Computed values

Task: estimate the RPBE on rescaled r2SCAN geometries result for O trapped at a vacancy of N in MoN (space group Pnma) (O next to 6 Mo and 3 N) (remark: not checked against measurements; the lowest interstitial has a host atom off its site, which may take a high barrier to reach; in the undisturbed crystal it would dissolve less, bind to vacancies much more strongly and perhaps move faster).
Answer: ZPE-uncorrected E_bind(O_i–vacancy) with attraction taken as positive 3.77 eV and energy released when the vacancy captures an interstitial O atom (positive if exothermic, with r²SCAN zero-point correction) 3.77 eV